Simulation summary

Q: What does HSE06 give for Ba5SnS6 (C2/m)?
A: The computed smallest valence-to-conduction band gap at the same k-point is 2.835 eV.